Relaxed structures from a DFT study of interstitial N in BiSbTe3 (P2/m)

They can include metastable forms and reference structures, such as a clean host or a free molecule. Learned potentials proposed many of the starting structures, and made any amorphous part.

A periodic cell (Bi10NSb10Te30, charge -3), relaxed in r2SCAN+rVV10 with forces of up to 0.15 eV/Å left:
51
Lattice="-7.5259 8.6777 0.0044 5.0161 4.3389 10.3884 2.5098 8.6777 -10.3928" pbc="T T T"
Bi -2.374 12.933 -8.439
Sb 1.501 10.492 -7.959
N 2.521 8.743 -7.532
Te 0.054 13.102 -6.621
Te -0.326 8.665 -6.485
Te -3.565 14.892 -6.524
Te -1.248 10.871 -3.75
Te -1.25 6.448 -3.727
Te 2.411 8.71 -3.722
Te 2.343 13.007 -3.698
Te -5.132 13.079 -3.743
Te -1.172 15.205 -3.699
Bi 5.042 12.979 -2.185
Sb -6.334 10.805 -2.062
Bi -2.473 17.358 -2.081
Sb 1.207 6.438 -1.965
Bi -2.503 8.68 -2.032
Bi -2.552 12.975 -2.049
Sb 1.301 10.837 -1.943
Sb 1.26 15.205 -1.899
Te 0.016 4.273 -0.051
Te 3.78 6.593 -0.081
Te 3.767 10.882 -0.052
Te 0.038 17.422 -0.059
Te -3.785 6.509 -0.021
Te -0.012 8.653 -0.022
Te -3.833 10.819 -0.044
Te -0.075 13.032 -0.044
Te 3.832 15.065 -0.045
Bi 2.543 4.453 1.933
Sb -1.311 10.788 1.934
Bi 2.379 12.977 1.94
Sb -1.291 6.476 2.031
Bi 2.564 8.739 2.006
Sb -1.247 15.325 1.978
Bi -5.365 8.722 2.253
Sb 6.551 11.314 2.369
Te -2.382 8.661 3.65
Te -2.391 13.036 3.594
Te 1.226 6.527 3.682
Te 5.066 8.628 3.713
Te 1.146 10.825 3.719
Te 1.187 15.182 3.697
Te 1.46 2.509 3.916
Te -3.636 10.8 6.53
Te 3.768 6.506 6.556
Te -0.056 13.028 6.622
Te -0.035 8.557 6.656
Sb -1.253 10.838 8.333
Bi 2.449 8.642 8.398
Te -2.468 12.962 10.019

A periodic cell (Bi10NSb10Te30, charge -1), relaxed in r2SCAN+rVV10 with forces of up to 0.12 eV/Å left:
51
Lattice="-7.5259 8.6777 0.0044 5.0161 4.3389 10.3884 2.5098 8.6777 -10.3928" pbc="T T T"
Te 2.488 8.676 -10.364
Sb 1.307 10.918 -8.41
Bi -2.513 12.972 -8.423
Te 0.099 8.713 -6.669
Te 0.077 12.965 -6.674
Te -3.775 15.154 -6.681
Te 2.788 8.441 -4.226
Te -1.111 15.139 -3.765
Te -1.236 6.612 -3.725
Te -1.29 10.885 -3.714
Te -5.155 12.966 -3.703
Te 2.394 12.889 -3.637
N 1.601 8.985 -2.618
Bi -2.442 17.312 -2.239
Bi -2.634 13.038 -2.061
Sb 1.238 7.04 -1.998
Bi -2.563 8.707 -2.005
Sb -6.286 10.913 -2.028
Bi 5.026 12.975 -2.041
Sb 1.264 15.139 -1.907
Sb 1.079 10.83 -1.837
Te 0.006 4.417 0.043
Te -3.766 6.527 0.037
Te 3.78 6.638 -0.003
Te -3.773 10.921 0.024
Te 3.728 10.855 -0.009
Te 3.808 15.178 0.012
Te 0.013 17.331 -0.024
Te -0.076 13.152 0.131
Te -0.128 8.695 0.177
Bi 2.514 4.454 1.999
Bi -5.033 8.732 2.026
Sb 6.227 10.922 2.025
Bi 2.474 13.044 2.018
Sb -1.257 15.272 2.022
Sb -1.258 6.513 2.055
Bi 2.503 8.74 2.089
Sb -1.272 10.946 2.083
Te 1.279 2.28 3.725
Te -2.446 8.709 3.724
Te -2.433 13.088 3.744
Te 1.196 6.539 3.803
Te 5.069 8.767 3.777
Te 1.183 10.904 3.804
Te 1.2 15.213 3.761
Te 3.783 6.562 6.643
Te -3.651 10.898 6.601
Te -0.119 13.043 6.728
Te -0.071 8.691 6.761
Bi 2.554 8.739 8.383
Sb -1.251 10.859 8.442

A periodic cell (Bi10NSb10Te30, charge -1), relaxed in r2SCAN+rVV10 with forces of up to 0.15 eV/Å left:
51
Lattice="-7.5259 8.6777 0.0044 5.0161 4.3389 10.3884 2.5098 8.6777 -10.3928" pbc="T T T"
N 2.284 8.706 -8.931
Sb 1.362 10.585 -8.272
Bi -2.45 12.993 -8.337
Te 0.057 13.046 -6.624
Te 0.015 8.662 -6.485
Te 3.76 10.9 -6.503
Te -3.718 15.168 -6.541
Te -1.239 6.488 -3.71
Te -1.215 10.849 -3.695
Te 2.361 12.986 -3.688
Te -5.041 13.196 -3.733
Te -1.158 15.216 -3.687
Te 2.432 8.711 -3.636
Sb -6.214 11.043 -2.075
Bi 5.057 12.985 -2.108
Bi -2.548 8.667 -1.993
Bi -2.496 13.021 -1.994
Bi -2.476 17.337 -1.989
Sb 1.229 6.536 -1.927
Sb 1.259 10.848 -1.909
Sb 1.266 15.126 -1.924
Te 0.013 4.307 -0.001
Te -3.803 6.486 0.014
Te 3.754 6.53 0.038
Te -0.021 8.677 0.03
Te -3.78 10.879 0.004
Te 3.817 10.907 0.046
Te 0.007 13.017 0.041
Te 3.814 15.117 0.044
Te 0.035 17.371 -0.008
Bi 2.474 4.365 2.044
Sb -1.317 6.442 2.05
Sb -1.28 10.85 1.989
Bi -5.203 8.712 2.121
Bi 2.513 8.719 2.066
Sb 6.406 11.161 2.118
Bi 2.461 13.012 2.056
Sb -1.272 15.273 2.104
Te 1.174 6.5 3.746
Te -2.494 8.67 3.659
Te 5.071 8.655 3.744
Te -2.427 13.018 3.7
Te 1.155 10.846 3.795
Te 1.201 15.199 3.81
Te 3.816 6.534 6.614
Te -0.028 8.501 6.641
Te -3.692 10.774 6.605
Te -0.099 13.045 6.717
Sb -1.231 10.57 8.332
Bi 2.514 8.638 8.401
Te -2.253 12.998 9.84

A periodic cell (Bi10NSb10Te30, charge -3), relaxed in r2SCAN+rVV10:
51
Lattice="-7.5259 8.6777 0.0044 5.0161 4.3389 10.3884 2.5098 8.6777 -10.3928" pbc="T T T"
Sb 1.19 10.796 -8.477
Bi -2.517 13.153 -8.389
Te 0.025 8.654 -6.754
Te 0.073 12.975 -6.765
Te 3.364 10.844 -6.551
Te -3.831 15.221 -6.62
Te -1.138 6.434 -3.776
Te -1.184 10.85 -3.81
Te -5.125 13.019 -3.772
Te -1.253 15.201 -3.797
Te 2.392 8.666 -3.665
Te 2.414 13.027 -3.652
Bi -2.493 8.652 -2.102
Sb -6.243 10.835 -2.119
Bi -2.551 13.009 -2.105
Sb 1.226 10.845 -1.963
Bi 5.092 13.007 -1.973
Sb 1.207 15.126 -1.975
Bi -2.531 17.304 -2.006
Sb 1.193 6.511 -1.932
Te -3.816 10.818 -0.324
Te 0.097 4.21 -0.053
Te -0.05 13.018 -0.065
Te 0.045 17.465 -0.084
Te -3.727 6.575 -0.025
Te -0.01 8.644 -0.042
Te -7.472 8.712 -0.011
Te 3.742 10.815 -0.013
Te -3.751 15.144 0
Te 3.669 15.193 -0.042
Sb -1.095 6.372 1.928
Sb -1.19 15.334 1.898
Sb 6.368 10.938 1.965
Bi 2.391 12.947 2.012
Bi 2.441 8.669 2.083
Bi 2.713 4.039 2.288
Bi -4.778 9.027 2.282
Sb -1.742 10.873 2.391
N -3.705 10.879 2.979
Te 5.125 8.69 3.61
Te 1.253 15.237 3.678
Te 1.218 6.485 3.794
Te -2.237 8.268 3.762
Te 1.28 10.831 3.821
Te -2.27 13.444 3.773
Te 3.689 6.503 6.611
Te -3.721 10.85 6.615
Te -0.026 12.993 6.597
Te -0.04 8.706 6.725
Sb -1.227 10.831 8.346
Bi 2.533 8.678 8.433

A periodic cell (Bi10NSb10Te30, charge -1), relaxed in r2SCAN+rVV10 with forces of up to 0.21 eV/Å left:
51
Lattice="-7.5259 8.6777 0.0044 5.0161 4.3389 10.3884 2.5098 8.6777 -10.3928" pbc="T T T"
Sb 1.222 10.886 -8.451
Bi -2.593 12.997 -8.382
Te 0.045 13.056 -6.766
Te 0.084 8.708 -6.735
Te 3.626 10.848 -6.604
Te -3.81 15.186 -6.639
Te -1.233 6.526 -3.766
Te -1.213 10.846 -3.807
Te -5.092 12.977 -3.782
Te -1.225 15.206 -3.801
Te 2.405 8.659 -3.747
Te 2.414 13.035 -3.721
Te -1.308 19.462 -3.732
Sb 1.237 10.791 -2.086
Bi -2.541 13.003 -2.093
Sb 1.225 15.232 -2.051
Sb 1.223 6.472 -2.031
Bi -2.5 8.7 -2.019
Sb -6.255 10.811 -2.037
Bi 5 13.01 -2.03
Bi -2.544 17.288 -1.999
Te 0.094 13.057 -0.186
Te 0.05 8.587 -0.138
Te -0.009 0.056 -0.029
Te -0.022 4.408 0.032
Te 3.712 6.433 -0.005
Te -3.838 6.56 -0.018
Te 3.746 10.819 -0.026
Te -3.759 10.878 -0.013
Te 3.743 15.219 -0.04
Te -0.032 17.335 -0.049
Sb -1.134 10.899 1.833
Sb -1.294 6.587 1.886
Bi -5.066 8.772 2.039
Sb 6.252 10.836 2.034
Bi 2.522 13.041 1.994
Sb -1.295 14.668 1.994
Bi 2.595 8.714 2.061
Bi 2.435 4.446 2.277
N -1.735 12.728 2.572
Te -2.43 8.861 3.63
Te 5.116 8.785 3.694
Te 1.247 10.872 3.709
Te 1.194 15.119 3.723
Te 1.072 6.611 3.76
Te -2.806 13.322 4.27
Te 3.738 6.585 6.676
Te -0.095 8.788 6.678
Te -0.118 13.025 6.669
Bi 2.484 8.783 8.432
Sb -1.341 10.818 8.407

A periodic cell (Bi10NSb10Te30, charge -1), relaxed in r2SCAN+rVV10 with forces of up to 0.16 eV/Å left:
51
Lattice="-7.5259 8.6777 0.0044 5.0161 4.3389 10.3884 2.5098 8.6777 -10.3928" pbc="T T T"
Sb 1.231 11.188 -8.354
Bi -2.595 13.033 -8.39
Te 0.011 8.596 -6.674
Te -3.848 15.219 -6.643
Te -0.079 13.015 -6.507
Te -1.234 6.507 -3.827
Te 2.454 8.854 -3.818
Te -1.248 10.813 -3.78
Te -1.22 15.218 -3.769
Te -5.133 13.046 -3.718
Te 2.406 13.047 -3.709
Sb 1.267 6.697 -2.149
Bi -2.516 8.633 -2.064
Sb -6.316 10.608 -2.124
Bi -2.536 13.015 -2.069
Bi 5.009 12.996 -2.051
Bi -2.503 17.384 -2.088
Sb 1.217 10.869 -1.994
Sb 1.247 15.17 -1.961
Te 0.362 4.334 -0.454
Te -0.025 8.637 -0.061
Te -3.758 10.812 -0.053
Te -3.744 15.243 -0.076
Te -3.787 6.485 -0.035
Te 3.734 10.864 -0.037
Te -0.018 13.024 -0.041
Te 3.745 15.216 -0.015
Te -0.015 17.371 -0.048
N -0.846 4.38 1.195
Sb -1.248 15.22 1.923
Bi 2.567 4.375 1.953
Sb -1.318 6.248 2.032
Bi -5.017 8.715 2.029
Bi 2.443 8.674 1.988
Sb -1.302 10.769 2.018
Sb 6.217 10.936 2.03
Bi 2.504 13.033 2.017
Te 5.086 8.668 3.631
Te -2.407 13.029 3.639
Te 1.254 2.262 3.695
Te 1.223 6.472 3.702
Te -2.501 8.772 3.75
Te 1.184 10.814 3.721
Te 1.174 15.189 3.74
Te 3.791 6.462 6.545
Te -3.713 10.899 6.611
Te -0.06 12.888 6.571
Te -0.081 8.652 6.662
Bi 2.547 8.653 8.277
Sb -1.273 10.828 8.398
Te -2.511 13.042 10.318

A periodic cell (Bi20NSb20Te60, charge -3), relaxed in r2SCAN+rVV10:
101
Lattice="10.0357 4.3389 -10.3972 -2.5098 13.0166 10.3928 12.5419 4.3389 10.384" pbc="T T T"
Te 7.6 4.347 -6.733
Te 11.2 6.538 -6.674
Te 6.354 6.488 -3.752
Te 10.003 4.418 -3.749
Te 13.829 6.548 -3.738
Te 9.979 8.705 -3.692
Bi 12.556 8.729 -2.065
Bi 5.037 4.315 -2.021
Sb 8.759 6.435 -1.965
Sb 16.274 6.546 -2.014
Sb 8.81 10.83 -1.978
Te 3.788 2.145 -0.036
Te 7.543 4.301 -0.046
Te 3.772 6.502 -0.021
Te 11.316 6.562 -0.046
Te 7.535 8.688 -0.019
Te 15.062 8.687 -0.023
Te 18.823 10.777 -0.046
Te 11.325 10.891 0.022
Te 7.541 13.026 -0.005
Sb 21.347 10.86 1.948
Bi 2.567 4.325 2.036
Bi 10.065 4.417 1.983
Sb 6.262 6.436 2.038
Sb 13.833 6.533 1.951
Bi 2.496 8.67 2.017
Bi 10.02 8.708 2.008
Bi 17.546 8.659 1.99
Sb 6.301 10.84 1.954
Sb 13.801 10.928 2.04
Bi 17.597 12.936 1.974
Bi 10.11 13.051 2.049
Sb 6.266 15.164 1.955
Bi 9.927 17.36 1.954
Sb 14.051 15.6 2.468
Te 1.193 6.506 3.712
Te 8.729 6.544 3.734
Te 16.235 6.495 3.728
Te 5.099 8.692 3.655
Te 12.623 8.669 3.655
Te 16.265 10.807 3.746
Te 8.708 10.864 3.726
Te 5.076 13.017 3.658
Te 20.168 12.993 3.656
Te 8.676 15.202 3.725
Te 5.036 4.453 3.771
Te 12.566 12.906 3.797
Te 12.178 17.362 3.95
Te 16.499 14.878 3.98
Te 11.354 6.527 6.622
Te 3.835 10.838 6.579
Te 7.497 13.01 6.632
Te 3.826 15.211 6.566
Te 18.954 15.169 6.644
Te 7.408 4.369 6.691
Te 3.832 6.585 6.653
Te 7.492 8.625 6.658
Te -0.014 8.688 6.733
Te 14.981 8.662 6.705
Te 11.329 10.811 6.661
Te 14.971 12.975 6.699
Te 11.32 15.137 6.661
Te 14.985 17.345 6.654
Bi 10.044 4.338 8.231
Sb 6.256 10.886 8.348
Bi 2.538 13.029 8.29
Bi 17.586 13.005 8.341
Sb 6.25 15.155 8.344
Bi 17.603 17.374 8.327
Sb 13.826 6.495 8.44
Sb 6.243 6.615 8.438
Bi 2.545 8.717 8.385
Bi 10.019 8.691 8.396
Sb 13.765 10.818 8.404
Bi 10.012 12.987 8.4
Sb 13.789 15.215 8.366
Bi 9.988 17.321 8.385
Sb -1.168 10.845 8.46
Te 5.073 13.037 10.074
Te 12.492 4.324 10.337
Te 16.299 19.508 10.344
Te 5.045 8.746 10.398
Te 12.553 8.663 10.377
Te 1.296 10.905 10.402
Te 8.727 10.857 10.407
Te 12.536 13.012 10.381
Te 8.733 15.164 10.38
Te 16.307 15.186 10.354
Te 12.544 17.346 10.353
Sb 11.274 10.885 12.382
Sb 11.256 15.144 12.394
Bi 15.028 17.345 12.367
Bi 7.175 13.012 12.714
Sb 4.017 14.761 12.84
N 5.006 13.011 13.293
Te 10.117 17.384 14.047
Te 10.16 13.01 14.1
Te 13.727 15.191 14.111
Te 6.45 15.492 14.356
Te 8.922 15.152 17.017
Te 12.44 17.343 17.069

A periodic cell (Bi20NSb20Te60, charge -1), relaxed in r2SCAN+rVV10:
101
Lattice="10.0357 4.3389 -10.3972 -2.5098 13.0166 10.3928 12.5419 4.3389 10.384" pbc="T T T"
Te 7.617 4.36 -6.701
Te 11.262 6.534 -6.69
Te 6.271 6.55 -3.767
Te 13.947 6.5 -3.817
Te 9.947 8.542 -3.687
N 9.143 4.585 -2.641
Bi 4.938 4.39 -2.08
Bi 12.542 8.612 -2.076
Sb 16.325 6.504 -1.996
Sb 8.772 10.797 -2.015
Sb 8.622 6.427 -1.882
Te 11.274 6.458 -0.051
Te 11.322 10.798 -0.059
Te 3.765 2.184 -0.012
Te 3.758 6.557 0.004
Te 15.058 8.653 -0.025
Te 7.549 13.003 -0.023
Te 15.052 12.99 0.003
Te 7.373 4.366 0.141
Te 7.448 8.773 0.101
Sb 13.854 15.216 1.924
Bi 9.996 4.347 2.02
Bi 2.504 4.367 2.013
Sb 13.772 6.526 1.96
Bi 10.029 8.648 1.986
Bi 2.453 8.709 2.024
Bi 17.54 8.68 2.022
Sb 6.298 10.868 2.001
Sb 13.836 10.858 1.962
Sb 21.349 10.857 1.971
Bi 10.099 12.94 1.95
Bi 17.551 13.022 2.013
Sb 6.275 15.171 2.007
Bi 10.048 17.351 1.972
Sb 6.223 6.591 2.098
Te 12.643 13.002 3.645
Te 5.058 4.365 3.722
Te 16.194 6.533 3.734
Te 12.602 8.669 3.661
Te 5.041 8.756 3.743
Te 8.755 10.836 3.717
Te 16.241 10.858 3.742
Te 20.146 13.023 3.669
Te 5.064 13.099 3.725
Te 8.793 15.112 3.652
Te 16.258 15.211 3.712
Te 12.6 17.305 3.689
Te 1.177 6.517 3.759
Te 8.707 6.527 3.766
Te 7.863 17.062 6.19
Te 3.831 6.486 6.621
Te 11.356 6.501 6.621
Te 11.356 10.842 6.63
Te 3.829 10.868 6.61
Te 11.447 15.106 6.597
Te 18.894 15.179 6.611
Te 3.783 15.274 6.617
Te 7.474 4.332 6.689
Te -0.054 8.648 6.695
Te 7.455 8.65 6.693
Te 14.935 8.69 6.67
Te 7.434 12.939 6.697
Te 14.987 13.025 6.691
Te 15.007 17.337 6.694
Bi 10.133 17.293 8.164
Bi 10.057 4.34 8.35
Bi 2.541 8.675 8.336
Bi 10.047 8.679 8.347
Sb 6.288 10.882 8.321
Bi 9.953 13.006 8.313
Bi 2.563 13.068 8.347
Bi 17.595 17.356 8.346
Sb 6.258 6.501 8.383
Sb 13.78 6.499 8.388
Sb -1.245 10.84 8.381
Sb 13.763 10.87 8.395
Bi 17.549 13.039 8.354
Sb 13.822 15.184 8.42
Sb 6.196 15.683 8.399
Te 8.785 6.502 10.381
Te 12.544 8.689 10.37
Te 1.285 10.856 10.353
Te 8.779 10.851 10.376
Te 12.534 13.024 10.387
Te 5.02 13.066 10.402
Te 8.775 15.234 10.362
Te 16.316 15.215 10.408
Te 12.559 17.358 10.368
Te 16.327 19.527 10.385
Sb 11.262 15.215 12.34
Sb 11.304 10.864 12.373
Bi 7.525 13.053 12.373
Sb 3.755 15.152 12.43
Bi 15.016 17.376 12.43
Te 10.101 13.038 14.059
Te 13.695 15.214 14.135
Te 10.08 17.364 14.058
Te 6.199 15.179 14.154
Te 8.861 15.181 17.011
Te 12.49 17.358 17.086
Te 10.045 17.354 20.756

A periodic cell (Bi20NSb20Te60, charge -3), relaxed in r2SCAN+rVV10:
101
Lattice="10.0357 4.3389 -10.3972 -2.5098 13.0166 10.3928 12.5419 4.3389 10.384" pbc="T T T"
Te 7.585 4.32 -6.754
Te 11.213 6.489 -6.696
Te 9.945 4.367 -3.758
Te 13.88 6.553 -3.802
Te 6.335 6.508 -3.745
Te 9.962 8.676 -3.697
Bi 5.055 4.315 -2.018
Sb 8.768 6.478 -1.98
Sb 16.244 6.464 -1.964
Bi 12.53 8.629 -2.019
Sb 8.772 10.838 -2.01
Te 3.698 2.138 -0.086
Te 15.084 8.754 -0.08
Te 7.571 4.309 -0.019
Te 3.754 6.498 -0.012
Te 11.296 6.468 -0.028
Te 7.536 8.665 -0.019
Te 11.289 10.844 -0.028
Te 7.521 13.01 -0.031
Sb 13.872 6.62 1.938
Sb 21.332 10.815 1.909
Sb 13.815 10.898 1.949
Sb 6.264 15.165 1.927
Bi 2.506 4.326 1.97
Sb 6.335 6.472 1.982
Bi 10.006 8.596 2.018
Bi 2.443 8.723 2.047
Bi 17.571 8.71 1.965
Sb 6.277 10.829 1.987
Bi 10.032 13.007 1.985
Bi 17.545 13.104 2.018
Sb 13.88 15.23 1.979
Bi 9.988 17.325 1.964
Bi 10.228 4.007 2.309
Te 5.046 4.331 3.639
Te 5.081 8.65 3.639
Te 12.629 8.735 3.63
Te 20.163 12.937 3.624
Te 5.06 13 3.642
Te 12.604 13.029 3.645
Te 12.541 17.349 3.636
Te 1.22 6.446 3.706
Te 16.277 6.55 3.705
Te 8.728 10.827 3.709
Te 16.25 10.858 3.7
Te 8.695 15.164 3.709
Te 12.771 4.746 3.827
Te 8.688 6.518 3.767
Te 16.219 15.176 3.779
Te 3.823 6.515 6.634
Te 11.294 6.56 6.616
Te 3.883 10.847 6.644
Te 11.385 10.842 6.593
Te 7.455 13.026 6.643
Te 3.77 15.182 6.571
Te 11.377 15.2 6.584
Te 18.853 15.154 6.649
Te 7.443 4.393 6.691
Te -0.022 8.669 6.707
Te 7.472 8.746 6.682
Te 14.993 8.684 6.675
Te 14.974 13.024 6.713
Te 14.956 17.338 6.712
Bi 10.013 4.356 8.32
Sb 6.267 6.529 8.341
Sb 13.791 6.515 8.279
Bi 10.044 13.024 8.298
Sb 6.278 15.194 8.346
Bi 10.024 17.357 8.291
Bi 17.564 17.377 8.331
Bi 2.539 8.671 8.362
Bi 10.03 8.754 8.367
Sb -1.253 10.864 8.373
Sb 6.285 10.86 8.386
Sb 13.769 10.893 8.43
Bi 2.611 13.021 8.377
Bi 17.544 12.992 8.374
Sb 13.75 15.183 8.428
Te 8.725 15.198 10.108
Te 12.566 8.593 10.307
Te 12.499 17.368 10.339
Te 8.782 6.538 10.353
Te 5.044 8.729 10.38
Te 1.259 10.843 10.37
Te 8.795 10.91 10.401
Te 12.502 13.011 10.367
Te 5.077 13.055 10.4
Te 16.291 15.187 10.372
Te 16.29 19.515 10.354
Sb 11.349 10.738 12.291
Sb 3.684 15.162 12.305
Bi 14.968 17.291 12.441
Bi 7.735 13.358 12.711
Sb 10.775 15.196 12.821
N 8.81 15.195 13.414
Te 10.281 12.595 14.21
Te 5.816 15.182 14.24
Te 13.812 15.167 14.233
Te 8.845 15.191 16.982
Te 12.545 17.316 17.076
Te 10.015 17.316 20.719

A periodic cell (Bi10NSb10Te30, charge -3), relaxed in r2SCAN+rVV10 with forces of up to 0.22 eV/Å left:
51
Lattice="-7.5259 8.6777 0.0044 5.0161 4.3389 10.3884 2.5098 8.6777 -10.3928" pbc="T T T"
Bi -2.478 13.086 -8.398
Sb 1.716 10.912 -8.316
Te 0.151 8.562 -6.721
Te 0.049 13.168 -6.683
Te -3.834 15.159 -6.668
Te 3.788 10.874 -6.17
Te -1.205 6.456 -3.892
Te 2.471 8.734 -3.753
Te -1.215 10.813 -3.847
Te -1.209 15.233 -3.799
Te 2.359 13.055 -3.732
Te -5.149 12.962 -3.598
Bi 5.003 13.002 -2.155
Sb 1.276 6.495 -2.141
Bi -2.556 8.615 -2.144
Bi -2.515 13.024 -2.143
Sb 1.23 10.81 -2.003
Sb 1.295 15.183 -1.983
Bi -2.474 17.315 -2.016
Sb -6.385 10.909 -1.028
Te -0.146 4.719 -0.127
Te -3.48 10.837 -0.083
Te 3.815 15.181 -0.072
Te -0.097 21.332 -0.128
Te -3.807 6.574 -0.012
Te 0.018 8.713 -0.04
Te 3.723 10.812 -0.013
Te 0.056 13.024 -0.034
Te -3.773 15.125 -0.041
Te 0 17.294 -0.019
N 1.142 2.192 1.151
Bi -5.227 8.95 1.949
Sb -1.231 15.148 1.929
Bi 2.29 4.098 2.035
Bi 2.44 8.637 1.967
Sb -1.146 10.906 2.023
Bi 2.591 13.05 1.998
Sb -1.315 6.65 2.129
Sb 6.247 10.734 2.055
Te -2.419 12.994 3.648
Te 5.067 8.534 3.674
Te -2.476 8.797 3.664
Te 1.248 15.204 3.729
Te 1.167 6.524 3.765
Te 1.288 10.868 3.768
Te -0.077 8.593 6.564
Te -3.678 10.814 6.582
Te 3.862 6.473 6.698
Te -0.125 13.045 6.765
Bi 2.48 8.632 8.207
Sb -1.193 10.813 8.285

A periodic cell (Bi20NSb20Te60, charge -1), relaxed in r2SCAN+rVV10 with forces of up to 0.13 eV/Å left:
101
Lattice="10.0357 4.3389 -10.3972 -2.5098 13.0166 10.3928 12.5419 4.3389 10.384" pbc="T T T"
Te 7.575 4.31 -6.715
Te 11.208 6.492 -6.642
Te 13.868 6.523 -3.769
Te 9.985 4.337 -3.672
Te 6.378 6.482 -3.743
Te 9.968 8.665 -3.671
Bi 5.051 4.313 -2.046
Sb 8.807 6.478 -1.956
Sb 16.313 6.536 -2.046
Bi 12.54 8.64 -1.994
Sb 8.761 10.83 -1.992
Te 3.747 2.161 -0.002
Te 7.528 4.33 0.029
Te 3.751 6.476 -0.025
Te 11.294 6.455 0.017
Te 15.049 8.624 -0.025
Te 7.538 8.662 -0.005
Te 11.289 10.836 0.005
Te 18.784 10.831 0.023
Te 7.526 12.999 0.006
Te 11.285 15.184 -0.001
Te 7.518 17.348 0.014
Sb 6.238 6.498 1.948
Bi 2.473 4.327 2.024
Sb 13.85 5.991 1.986
Bi 2.513 8.648 2.019
Bi 17.507 8.607 2.027
Sb 6.31 10.815 1.972
Sb 21.314 10.832 1.989
Bi 10.025 13.01 2.026
Bi 17.528 13.008 2.037
Sb 6.29 15.182 1.986
Sb 13.811 15.184 1.993
Bi 10.014 17.345 2.024
Bi 10.115 8.683 2.065
Sb 13.782 10.799 2.06
Bi 9.942 4.399 2.235
Te 5.059 4.328 3.672
Te 5.08 8.651 3.675
Te 12.631 8.749 3.69
Te 8.715 10.836 3.74
Te 5.135 12.978 3.696
Te 12.612 13.019 3.678
Te 20.124 13.019 3.666
Te 16.241 15.19 3.75
Te 12.593 17.337 3.68
Te 16.276 6.393 3.753
Te 1.168 6.492 3.752
Te 8.609 6.576 3.775
Te 16.247 10.802 3.761
Te 8.715 15.174 3.752
Te 12.216 4.643 4.213
Te 3.822 10.843 6.644
Te 15.025 12.945 6.642
Te 11.362 15.172 6.617
Te 18.885 15.179 6.629
Te 7.474 4.396 6.698
Te 3.81 6.489 6.672
Te 11.286 6.586 6.73
Te 15.018 8.602 6.658
Te -0.079 8.683 6.716
Te 7.429 8.709 6.743
Te 11.316 10.85 6.659
Te 7.468 13.036 6.719
Te 3.869 15.175 6.656
Te 15.011 17.347 6.659
Sb 13.847 15.103 8.28
Bi 10.021 4.338 8.407
Sb 13.799 6.518 8.368
Bi 2.515 8.666 8.368
Bi 9.967 8.75 8.431
Sb -1.281 10.833 8.414
Sb 6.23 10.83 8.418
Sb 13.766 10.816 8.37
Bi 2.522 13.012 8.357
Bi 10.038 13.037 8.39
Bi 17.609 12.975 8.36
Sb 6.299 15.157 8.423
Bi 10.071 17.341 8.358
Bi 17.562 17.323 8.366
Sb 6.214 6.469 8.461
Te 12.688 17.322 10.244
Te 12.608 12.915 10.276
Te 5.014 8.697 10.374
Te 12.516 8.687 10.397
Te 8.743 10.886 10.427
Te 5.009 13.031 10.404
Te 16.314 15.125 10.372
Te 8.797 15.219 10.415
Te 16.307 19.498 10.39
Sb 11.428 15.246 12.258
Sb 11.294 10.882 12.374
Sb 3.746 15.176 12.367
Bi 15.129 17.297 12.447
Bi 7.527 13.076 12.453
N 10.868 17.084 12.993
Te 10.12 13.128 14.062
Te 13.8 15.13 14.137
Te 6.125 15.178 14.196
Te 8.807 15.167 17.076
Te 12.454 17.338 17.081
